First-principles data

According to PBEsol, BaGe2 [P-3m1] has a bulk modulus of 49 GPa. At the PBEsol level, Ti2MoRu [P4/mmm] shows an elastic constant C13 of 134.3 GPa, an elastic constant C33 of 343.1 GPa, an elastic constant C44 of 75.22 GPa, a Drude plasma energy (mean over directions) of 6.746 eV, a Drude plasma energy (in the basal plane) of 6.927 eV and a Drude plasma energy (along c) of 6.368 eV. According to PBEsol, W2BSi [P-6m2, #187] has a resistivity times mean free path, ρλ (mean over directions) of 10.09 10⁻¹⁶ Ω m², a resistivity times mean free path, ρλ (in the basal plane) of 11.30 10⁻¹⁶ Ω m², a resistivity times mean free path, ρλ (along c) of 8.306 10⁻¹⁶ Ω m² and a Poisson's ratio (Hill average) of 0.352. According to MS2, GaBP2 [P-4m2, #115] has a hole mass (harmonic mean over directions) of 0.297 m_e.